Calculated properties

intermetallic Ag5In2Sn2 (space group P-1, triclinic) by r²SCAN → ρλ along the worst axis 21.3 ×10⁻¹⁶ Ω m²
CaPdAgAu (space group I-4m2) by r²SCAN → ρλ along the worst axis 16.7 ×10⁻¹⁶ Ω m²
Y3Se2 (space group R-3m) by r2SCAN+rVV10 → ρλ along the worst axis 30.8 ×10⁻¹⁶ Ω m², spin polarization P of the electric current 32 %
tantalum sulfide (TaS2) (space group C2/m, monoclinic) by r2SCAN+rVV10 → ρλ along the worst axis 132 ×10⁻¹⁶ Ω m²
titanium nickel phosphide (Ti4Ni2P3) (space group Amm2, orthorhombic) by r²SCAN → ρλ along the worst axis 38.0 ×10⁻¹⁶ Ω m²
intermetallic YAgAl3 (space group I4mm, tetragonal) by r²SCAN → ρλ along the worst axis 59.6 ×10⁻¹⁶ Ω m²
lanthanum copper zinc germanide (LaCuZnGe2) (space group I-4m2, tetragonal) by r²SCAN → ρλ along the worst axis 23.9 ×10⁻¹⁶ Ω m²
intermetallic Mg6AuZn (space group I4/mmm, tetragonal) by r²SCAN → ρλ along the worst axis 11.3 ×10⁻¹⁶ Ω m²
Pt2Te3Se (space group C2/m, monoclinic) by r2SCAN+rVV10 → ρλ along the worst axis 29.7 ×10⁻¹⁶ Ω m²
intermetallic MgAu2ZnGa (space group P3m1, trigonal) by r²SCAN → ρλ along the worst axis 14.6 ×10⁻¹⁶ Ω m²
indium germanide (In5Ge) (space group Cmmm, orthorhombic) by r²SCAN → ρλ along the worst axis 16.2 ×10⁻¹⁶ Ω m²
intermetallic Au2AgIn (space group I4/mmm, tetragonal) by r²SCAN → ρλ along the worst axis 9.52 ×10⁻¹⁶ Ω m²
intermetallic Ti6Ir5Pd (space group C2/m, monoclinic) by r²SCAN → ρλ along the worst axis 38.2 ×10⁻¹⁶ Ω m²
copper chromium telluride (Cu2CrTe4) (space group I-42m, tetragonal) by r2SCAN+rVV10 → ρλ along the worst axis 151 ×10⁻¹⁶ Ω m²
intermetallic CuAgAuZn2 (space group Cmcm, orthorhombic) by r²SCAN → ρλ along the worst axis 12.3 ×10⁻¹⁶ Ω m²
intermetallic Mg5In5Sn2 (space group C2/m, monoclinic) by r²SCAN → ρλ along the worst axis 13.6 ×10⁻¹⁶ Ω m²
intermetallic SrPd2In (space group R-3m, rhombohedral) by r²SCAN → ρλ along the worst axis 23.6 ×10⁻¹⁶ Ω m²
intermetallic Sr4AgAu2 (space group Cm, monoclinic) by r²SCAN → ρλ along the worst axis 38.5 ×10⁻¹⁶ Ω m²
lanthanum nickel germanide (LaNi6Ge4) (space group P-6m2, hexagonal) by r²SCAN → ρλ along the worst axis 21.6 ×10⁻¹⁶ Ω m²
Mg3Pt3In2 (space group P63/mcm) by r²SCAN → ρλ along the worst axis 16.8 ×10⁻¹⁶ Ω m²
intermetallic Au2Ga2Sn (space group P63/mmc, hexagonal) by r²SCAN → ρλ along the worst axis 24.4 ×10⁻¹⁶ Ω m²
lanthanum tin bismuth selenide (La4SnBiSe2) (space group P2/m, monoclinic) by r2SCAN+rVV10 → ρλ along the worst axis 33.3 ×10⁻¹⁶ Ω m²
intermetallic Ca2LaPd4Ga2 (space group C2/m, monoclinic) by r²SCAN → ρλ along the worst axis 28.1 ×10⁻¹⁶ Ω m²
intermetallic ZrAuAl (space group P63mc, hexagonal) by r²SCAN → ρλ along the worst axis 53.1 ×10⁻¹⁶ Ω m²